Calculated properties

transition state for gas-phase oxidative addition of CH3CH2I to Co(CO)3 to give Co(C2H5)I(CO)3, doublet path by ωB97X-D3(BJ) -> interatomic distance R(C-I) of the cleaving bond 2.50 Å, Mayer bond order of the breaking C–I bond 0.55, Co···C separation in the nascent bond 2.17 Å, Co–C Mayer bond order (forming bond) 0.50, Co···I separation in the nascent bond 2.51 Å, Co–I Mayer bond order (forming bond) 0.66